First-principles data

When Rh on Hf's site in monoclinic HfO2 (P21/c) (charge -2, spin 1/2, about C1 symmetry, nucleus: O with 2 Hf at 1.98 Å and 1 Rh at 2.20 Å, 2.2 Å from the atom with the most spin) is calculated with HSE06 hybrid DFT, the isotropic ¹⁷O hyperfine coupling a is -62.1 MHz, the axial ¹⁷O hyperfine coupling b (A∥ = a + 2b) is -16.0 MHz, the quadrupole coupling eQVzz/h of ¹⁷O is -1.27 MHz, the field-gradient asymmetry η is 0.73, the net spin on the atom (in its Voronoi cell) is 0.095 electrons and the net s spin on the atom (in its PAW sphere) is 0.007 electrons.
We ran r²SCAN ΔSCF on r²SCAN+rVV10 geometries on a C atom (bonded to 3 H and C; one of 2 alike) of intact adsorbed HNEt2 on clean Cu(111) (θ = 1.14 nm⁻²) (remark: its lab check passed, but had no case like this; the hole is probably overscreened in this small cell) and found that its core-level C 1s binding energy (from the Fermi level, calibrated to one measured line) is 284.96 eV.
We ran HSE06 hybrid DFT on substitutional vanadium in α-Ge (at the measured lattice, charge -1, spin 1, about Td symmetry, nucleus: Ge with 3 Ge at 2.44 Å and 1 V at 2.47 Å, 2.47 Å from the atom with the most spin, mean of 4 alike) (remark: the isotropic part lacks core polarization) and found that its isotropic ⁷³Ge hyperfine coupling a is 26.6 MHz and its axial ⁷³Ge hyperfine coupling b (A∥ = a + 2b) is 1.11 MHz.
When a complex of an arsenic-on-gallium antisite and a tellurium-on-arsenic substitution in zinc-blende GaAs (F-43m, cubic) (charge 0, spin 1/2, about C3v symmetry, nucleus: As with 4 Ga at 2.45 to 2.46 Å, 6.15 Å from the atom with the most spin, mean of 6 alike) is calculated with PBEsol on HSE06 geometries, the net spin on the atom (in its Voronoi cell) is 0.006 electrons.
When a complex of a carbon-on-boron substitution and an oxygen-on-nitrogen substitution in c-BN (charge +1, spin 1/2, about C3v symmetry, nucleus: B with 4 N at 1.56 Å, 4.84 Å from the atom with the most spin, mean of 3 alike) is calculated with PBEsol on HSE06 geometries, the isotropic ¹¹B hyperfine coupling a is 1.14 MHz, the axial ¹¹B hyperfine coupling b (A∥ = a + 2b) is 0.28 MHz, the quadrupole coupling eQVzz/h of ¹¹B is -0.09 MHz and the net spin on the atom (in its Voronoi cell) is 0.002 electrons.
When silicon dangling bond with two N neighbors and one O neighbor, near the interface between Si(001) and Si2N2O (3.4 Å into the amorphous Si2N2O from interface 2, total charge 0, reaction: Si• + HF → Si-F + H) is calculated with LC-ωPBE (remark: one path at one site in one model; the released atom ends up bonded, not free; an end point may not be fully relaxed; more than one step, with one saddle converged; the path dips below its start; the reactants have a lower arrangement; not checked against measurements), the forward barrier is 1.41 eV.
We ran r2SCAN meta-GGA on Ru (Fm-3m) (under a constant hydrostatic tension of 2 GPa, in shear on (111) along [11-2], other stresses relaxed, stress and strain counted from the hydrostatic state) and found that its volume change (at 1.4% shear strain) is 0.0 %, its volume change (at 3.5% shear strain) is 0.0 % and its volume change (at 7% shear strain) is 0.2 %.
We ran r2SCAN meta-GGA on a Zn atom (neighbours O at 1.93, 1.94, 2.01 and 2.05 Å; nearest metal Zn at 2.85 Å; 2.39 Å from the defect) at interstitial H (charge +1; as a hydroxyl; nearest metals Zn at 2.4 Å, Zn at 2.4 Å, Zn at 2.5 Å, Zn at 2.6 Å and In at 2.8 Å) in In-Zn-O in the amorphous phase (In:Zn at. ratio 1:2) (remark: such values missed their lab check; a learned potential made the glass; the sign means little, as η is near 1) and found that its quadrupole coupling C_Q of ⁶⁷Zn is -22.8 MHz and its field-gradient asymmetry η is 0.94.
We ran rev-vdW-DF2 on an ordered monolayer of the thiol C11H24OS (R-SH → RS* + ½ H2, R = 11-hydroxyundecyl) on clean Ir(111) (packing density 5.24 molecules/nm², 1 per supercell) (remark: not checked against measurements; a thicker slab probably binds a little more strongly) and found that its reaction energy per molecule (from the uncoated surface and the gas, negative if favourable) is -2.48 eV and its reaction energy per area (from the uncoated surface and the gas, negative if favourable) is -13.0 eV/nm².
When a Ga atom (with a share of the trapped electrons; neighbours O at 1.84, 1.89 and 1.93 Å; nearest metal Ga at 2.44 Å; 1.74 Å from the defect) at an O vacancy holding one H (charge -1; as H on metal; the missing O was bonded to 2 Ga and 1 Zn; nearest metals Ga at 1.5 Å, Ga at 1.7 Å, Zn at 2.1 Å, Zn at 3.2 Å and Zn at 3.4 Å) in non-crystalline In–Ga–Zn oxide with [In]:[Ga]:[Zn] = 1:1:2 is calculated with HSE06 on r²SCAN geometries (remark: such values missed their lab check; a learned potential made the glass; metals trap two of the electrons, and in HSE06 such forms are almost never as stable as charge +1; the sign means little, as η is near 1), the quadrupole coupling C_Q of ⁷¹Ga is 15.7 MHz and the field-gradient asymmetry η is 0.86.
When the •Si≡N3 defect near the interface of Si3N4 on polar-face Al0.25Ga0.75N (1.0 Å into the amorphous Si3N4 from interface 2, the N face, (000-1), of Al0.25Ga0.75N against Si3N4, total charge 0, reaction: Si-H + HF → Si-F + H2) is calculated with r2SCAN meta-GGA (remark: one path at one site in one model; not checked against measurements), the energy of the initial state relative to the neutral passivated site alone and HF in the gas is -0.50 eV, the energy of the transition state relative to the neutral passivated site alone and HF in the gas is 1.38 eV, the energy of the final state relative to the neutral passivated site alone and HF in the gas is -0.37 eV and the reaction energy from separated reactants to separated products is -1.46 eV.
When a near-interface O vacancy at the nitrided SiO2/Si(001) interface (0.1 Å into the a-SiO2 layer from interface 1, bonded to 2 Si, E_F at E_V(Si), reference: O2 molecules) is calculated with r2SCAN meta-GGA (remark: one site in one model; not checked against measurements), the formation energy (charge 0) is 5.09 eV.
We ran DFT (PBEsol) on the band of the symmetric Ge-Si stretch of Si bonded to two Ge (one mode per cell) at the reacting site after the step SiH2* → Si* + H2(g) (bridging the two atoms of one dimer (Ge and Ge)) on otherwise H-saturated Si(001)-2×1 with one Ge surface layer (A_cell = 2.4 nm²) (remark: not checked against measurements; the product may have lower forms) and found that its infrared intensity (per cell, field normal to the surface) is 0.6 km/mol.
When the reaction SiH2Cl2* → SiHCl2* + H* on Si-terminated NbSi2(10-12) precovered with 5.2 I per nm² (1.53 nm² cell) is calculated with rev-vdW-DF2 (remark: this method missed its lab check on clean surfaces' barriers; the surface itself rearranges; the layer rearranges into a higher form than its reference, and a lower one may exist; the barrier may be far too high, as the top wasn't joined to the reactant; no saddle, as the path falls straight to the products), the energy of the proposed path's top above the adsorbed reactant is 0.39 eV.
We ran r2SCAN meta-GGA on a complex of an iron-on-gallium substitution and an interstitial fluorine atom in wurtzite GaN (net spin moment: 3 μB for charge +1, 4 μB for charge 0, metastable defect configuration for charge 0) (remark: the same atoms are lower as another defect; may be a broken-symmetry spin state; the pair isn't bound at some charges; this method missed its lab check) and found that its transition level above valence band (+1/0) is 0.25 eV and its transition level below conduction band (+1/0) is 2.12 eV.
When GaN, layered hexagonal, buckling suppressed by constraint, cation-site dopants Zn (12.5%) and Ge (12.5%) (zero external stress, random alloy modelled by one Ga36Zn6Ge6N48 SQS) is calculated with DFT-LDA (remark: not checked against measurements), the lattice constant a is 3.281 Å and the lattice constant c is 4.670 Å.
We ran r2SCAN meta-GGA on an O atom (bonded to 4 In; 2.93 Å from the defect) at interstitial H (charge +1; as a hydroxyl; nearest metals In at 2.6 Å, Ga at 2.6 Å, In at 2.7 Å, In at 2.8 Å and In at 3.5 Å) in In-Ga-O in the amorphous phase (In:Ga at. ratio 2:1) (remark: not checked against measurements; a learned potential made the glass; without the cell's charged background, about 0.2 eV higher per unit of positive charge; with the core hole its sign may differ) and found that its initial-state O 1s binding-energy shift (relative to its element's mean in the defect-free film) is 0.09 eV and its initial-state O 1s binding-energy shift (relative to the same atom without the defect) is 0.00 eV.
When an In atom (bonded to 5 O at 2.01 to 2.19 Å; 2.0 Å from the defect's centre; 1.9 Å into the amorphous InGaZn4O7 from the interface) at an O vacancy with added 2 H (charge +4; 1.0 Å into the amorphous InGaZn4O7 from the interface) in a stack of amorphous InGaZn4O7 with an amorphous HfO2 overlayer is calculated with HSE06 ΔSCF (remark: atoms' shifts narrowly missed their lab check; one small model of the interface; includes a wider rearrangement of the stack; the passivant doesn't stay bonded at the defect), the core-level In 3d binding-energy shift (relative to the mean line inside the amorphous InGaZn4O7 without the defect) is 0.95 eV.
We ran PBEsol on r²SCAN+rVV10 geometries on a Pca2_1 Hf0.5Zr0.5O2 (100) slab in vacuum (6 cation layers) (P along the c axis, layer-ordered Hf/Zr with one cation species per plane, (1×2) in-plane cell, bare surfaces, 1 Ba on Hf sites and 1 O vacancy per 51 Å², dopants at the film centre) (remark: not checked against measurements) and found that its solution energy (taking up rock-salt BaO and giving off monoclinic HfO2) is 1.287 eV per Ba.
We ran PBEsol ΔSCF on HSE06 geometries on a Hf atom (bonded to 6 O at 2.07 to 2.37 Å; 2.0 Å from the defect's centre; 4.2 Å into the monoclinic HfO2 from the interface) at an O vacancy (charge -2; 5.9 Å into the monoclinic HfO2 from the interface) in a stack of interface model of monoclinic HfO2(001) on a-SiO2 (remark: atoms' shifts narrowly missed their lab check; one small model of the interface; the frozen core made Hf's shifts 21% too large in test molecules) and found that its core-level Hf 4f binding-energy shift (relative to the same atom without the defect) is -1.86 eV, its initial-state part of the Hf 4f shift (relative to the same atom without the defect) is -1.04 eV and its final-state (screening) part of the Hf 4f shift (relative to the same atom without the defect) is -0.82 eV.
When the decomposition of surface-bound SiH2I2 to surface-bound SiH2I and I on Si-terminated TaSi2(10-12) bearing an I precoverage of 6.5 per nm² (lateral cell area: 1.53 nm²) is calculated with rev-vdW-DF2 (remark: not checked against measurements; the surface itself rearranges; an adsorbed state may be short-lived; it may split as it lands; the layer rearranges into a higher form than its reference, and a lower one may exist; the search may have missed a lower arrangement of the layer), the reaction energy (each species adsorbed separately) is 1.30 eV.
We ran r²SCAN ΔSCF on r²SCAN+rVV10 geometries on a Ta atom (in C8H24N4Ta; bonded to 4 N, and to 2 O of the surface) of the adsorbed product of the step O-H* + Ta(NMe2)5 → O-Ta(NMe2)4* + HNMe2 on hydroxylated monoclinic ZrO2(001), with 7.5 bridging OH per nm² (coverage 0.93 per nm²) (remark: not checked against measurements; the product may have lower forms; less sure for a transition metal in a compound) and found that its core-level Ta 4f7/2 binding-energy shift (relative to Ta bonded to 5 N in gaseous Ta(NMe2)5) is 0.73 eV, its initial-state part of the Ta 4f7/2 shift (relative to Ta bonded to 5 N in gaseous Ta(NMe2)5) is 1.65 eV and its final-state (screening) part of the Ta 4f7/2 shift (relative to Ta bonded to 5 N in gaseous Ta(NMe2)5) is -0.92 eV.
We ran HSE06 hybrid DFT on a rhodium-on-indium substitution in ZB InP (minimum-energy configuration at every charge state) and found that its change in formation energy at a hydrostatic volume change of -1.5% (charge +1, Fermi level at the valence band top) is -104 meV, its change in formation energy at a hydrostatic volume change of +1.5% (charge +1, Fermi level at the valence band top) is 100 meV, its change in formation energy at -2% biaxial strain in the (001) plane in the most favourable orientation (charge +1, Fermi level at the valence band top) is -174 meV, its change in formation energy at +2% biaxial strain in the (001) plane in the most favourable orientation (charge +1, Fermi level at the valence band top) is 182 meV, its change in formation energy at -1% strain under uniaxial stress along [110] in the most favourable orientation (charge +1, Fermi level at the valence band top) is 5 meV and its change in formation energy at +1% strain under uniaxial stress along [110] in the most favourable orientation (charge +1, Fermi level at the valence band top) is 16 meV.
When the oxidation of the Si–Si bond in the silicon cluster model SiH(SiH3)2-SiH3 by HO2⁻ in aqueous solution (cluster-continuum, 1 added explicit waters, etchant at 1 M, stepwise oxidative path) is calculated with LC-ωPBE-D3(BJ)/SMD//B3LYP-D4 (remark: this method missed its lab check; the change with temperature is unreliable; with so few waters the barrier may be far off), the log10 of the Eyring rate per bond in s⁻¹ (80 °C, 1 mol/L of etchant) is 3.8.